Computed values

Task: estimate the DFT-HSE06 result for Si in an interstitial position in w-AlN (in the most stable geometry along its diffusion pathway) (remark: depends on the cell's size; a rival form or path lies close; not checked against measurements).
Answer: relaxation volume for q = +4, E$_F$ at the VBM 6.9 Å3 and relaxation volume (charge state +4, electron reservoir at the CBM) 34.9 Å3